Calculated properties

tetragonal HfZrNbPd intermetallic in P4mm, #99 by r2SCAN meta-GGA => hafnium 5d density of states at the Fermi energy per eV per hafnium atom 0.66, zirconium 4d density of states at the Fermi energy per eV per zirconium atom 0.72, niobium 4d density of states at the Fermi energy per eV per niobium atom 1.14, palladium 4d density of states at the Fermi energy per eV per palladium atom 0.17
tetragonal Hf3MnRu4 intermetallic in P4/mmm, #123 by r2SCAN meta-GGA => hafnium 5d density of states at the Fermi energy per eV per hafnium atom 0.24, manganese 3d density of states at the Fermi energy per eV per manganese atom 0.39, ruthenium 4d density of states at the Fermi energy per eV per ruthenium atom 0.42
tetragonal praseodymium silicide (Pr3Si2) in P4/mbm, #127 by r2SCAN meta-GGA => praseodymium 5d density of states at the Fermi energy per eV per praseodymium atom 0.93, silicon 3p density of states at the Fermi energy per eV per silicon atom 0.22
Cu6Zn5Al in Cmmm by r2SCAN meta-GGA => copper 3d density of states at the Fermi energy per eV per copper atom 0.062, zinc 3d density of states at the Fermi energy per eV per zinc atom 0.007, aluminum 3p density of states at the Fermi energy per eV per aluminum atom 0.34